SrB6(110) slab (Pm-3m), 14.8 Å film; PBEsol+D3(BJ); work function 4.82 eV; vs measured: SrB6 (Pm-3m): work function 2.67 eV (thermionic emission)
Ta2NbMoCo2 (Fmm2); AM05; near-Fermi-level density of states (DOS, window half-width ≈ 0.4 eV) 0.970 states/eV per atom
Hf2Mo3Si4 (P21/c); GGA-PBEsol; minimum optical phonon frequency ω_min at the Γ point (imaginary modes negative) 99.08 cm^-1
SrIrCuZn (R3m); LDA (remark: doubtful: it includes the strain energy of another functional's geometry); formation enthalpy -0.17 eV per atom
Mn2FeB2 (P4/mbm); GGA-PBEsol; unit cell dimension a 5.368 angstrom; unit-cell parameter c 2.931 angstrom; mass density 7.365 g/cm3; average nearest-neighbor distance 2.019 angstrom; average distance between Mn and its 6 nearest neighbours 2.160 angstrom
UWC2 (Pnma), (001) surface, 11.0 Å film; r²SCAN; surface formation energy 3.15 J/m2
Cd3Ga (Cmcm); r²SCAN; formation enthalpy 0.09 eV per atom
Nb2MoCu (P4/mmm), hafnium substitutional on molybdenum, 1 in 8; HSE12s; near-Fermi-level density of states (DOS, window half-width ≈ 0.4 eV) 0.666 states/eV per atom
CdAt2 (P-3m1); LDA; reciprocal of the direction-averaged inverse hole effective mass 0.543 m_e
Y2ZrP3 (I4/mmm), neutral phosphorus self-interstitial, 30-atom cell, from the pure elements; LDA (remark: doubtful: it includes the strain energy of another functional's geometry); defect formation enthalpy ΔHf 0.97 eV
Ni2Ag2In5Bi (P3m1); SevenNet-0 (machine-learned potential); cell volume per atom 21.8 Å3/atom
AgCuPS4 (I-4), arsenic substitutional on phosphorus, 1 in 5; optPBE-vdW; near-Fermi-level density of states (DOS, window half-width ≈ 0.4 eV) 0.588 states/eV per atom